{"compound": "BeP2", "space_group": "I41/amd", "method": "r²SCAN+rVV10", "crystal density [g/cm3]": 2.52, "decomposition energy (negative if stable) [meV/atom]": 61, "cohesive energy [eV per atom]": 4.00, "measured": "BeP2 (phase not stated): density 2.49 g/cm³"}
{"compound": "Al7Hf4Sc9C16", "space_group": "R3m, rhombohedral", "method": "r²SCAN", "crystal density [g/cm3]": 5.61, "decomposition energy (negative if stable) [meV/atom]": 34, "cohesive energy [eV per atom]": 6.47, "electronic DOS g(EF) [per eV per atom]": 0.11}
{"compound": "Pd5CaTe2", "space_group": "I4/mmm, tetragonal", "method": "PBEsol", "crystal density [g/cm3]": 8.76, "decomposition energy (negative if stable) [meV/atom]": 266, "electronic DOS g(EF) [per eV per atom]": 0.64}
{"compound": "Ti6MgN8", "space_group": "Fm-3m, cubic", "method": "r²SCAN", "crystal density [g/cm3]": 4.80, "decomposition energy (negative if stable) [meV/atom]": 111, "cohesive energy [eV per atom]": 6.17, "electronic DOS g(EF) [per eV per atom]": 0.16}